| Compound | Space group | Method | Result |
|---|---|---|---|
| As2Pt | Pnnm, No. 58 | DFT-r2SCAN | reflectance at 450 nm 52 %; reflectance at 550 nm 52 %; reflectance at 633 nm 51 %; reflectance at 650 nm 51 % |
| Ni2O6PaY | P21/c, No. 14 | r2SCAN+U | Y 4d electron count per atom (filled states) 1.2; centroid of the occupied Y 4d PDOS (E_VBM = 0) -2.84 eV; Ni 3d electron count per atom (filled states) 8.2; centroid of the occupied Ni 3d PDOS (E_VBM = 0) -2.95 eV; Pa 6d electron count per atom (filled states) 1.6; centroid of the occupied Pa 6d PDOS (E_VBM = 0) -3.41 eV |
| Ba2O6WZr | I4/mmm, No. 139 | r2SCAN+U | hole effective mass m_h* in the (001) plane 3.8 m₀; hole effective mass along the c axis 3.9 m₀ |
| LaZn2 | P63/mmc, No. 194 | DFT-r2SCAN | closest Zn–Zn contact distance 2.69 angstrom; La–Zn nearest-neighbor distance 3.15 angstrom |
| KInSiF6 | P312 | DFT-r2SCAN | In quadrupolar coupling constant C_Q (absolute value) 6.61 MHz; highest-frequency In NQR line 1.10 MHz; zz component of the Si electric-field-gradient tensor in its principal axis system 0.116 ×10²¹ V/m²; EFG asymmetry (Si) 0.00; zz component of the F electric-field-gradient tensor in its principal axis system 12.1 ×10²¹ V/m²; EFG asymmetry (F) 0.13 |
| Cl18Nb6RbY | R3, No. 146 | r2SCAN+rVV10 | atomic volume 24.2 Å^3/atom |
| GaNiRhV | I-4m2, No. 119 | DFT-r2SCAN | interband ε_2 at 0.5 eV 54; interband ε_2 at 0.75 eV 51; interband ε_2 at 1 eV 37; interband ε_2 at 1.25 eV 28; interband ε_2 at 1.5 eV 22; interband ε_2 at 2 eV 30 |
| Cu2Pd5Sc | Pbam, No. 55 | DFT-r2SCAN | Sc–Pd nearest-neighbor distance 2.65 angstrom; Pd–Cu nearest-neighbor distance 2.66 angstrom |
| La2Ni4P3Sb | P-4m2, No. 115 | DFT-r2SCAN | computed SOC-corrected band gap 0.00 eV |
| Ti5VRu4 | P4/mmm | DFT-r2SCAN | magnetic moment 0.00 μB per atom |
| Au5Ba5Sr | C2/m, No. 12 | DFT-r2SCAN | Fermi-level DOS including spin-orbit effects 0.60 per eV per atom |
| Cl4Cs2Hg2Sn | I4/mmm, No. 139 | DFT-HSE06 | computed SOC-corrected band gap 0.00 eV |